Calculated properties

Within RPBE ΔSCF on r²SCAN+rVV10 geometries, a Ta atom (bonded to 5 N) of intact adsorbed Ta(NMe2)5 on clean (010)-oriented NiSi surface (Pnma convention, b shorter than a and c) (surface concentration Γ = 0.44 nm⁻²) (remark: its lab check passed, but had no case like this; the thin slab distorts; the surface is metastable, as it has a lower form; its calibration, in a metal, may not carry over; at best metastable, as a reacted form is lower; less sure for a transition metal in a compound) is found to have a Ta 4f7/2 core-level binding energy relative to EF (calibrated against one experimental peak) of 24.86 eV.

The band of the bend of OH bonded to Si (mixed with the Si-O stretch of OH bonded to Si; motion of the slab's own bonds; the 3rd highest in wavenumber of 3 such; one mode per cell) at the reacting site after the step O-H* + Mo(NtBu)2(NMe2)2 → O-Mo(NtBu)2(NMe2)* + HNMe2 on hydroxylated α-cristobalite SiO₂(101) (single silanols, 4.9 OH/nm²) (cell covering 1.6 square nanometres) was studied in rev-vdW-DF2 (remark: not checked against measurements; the product may have lower forms), where its infrared band strength per cell for out-of-plane polarisation equals 57 km/mol.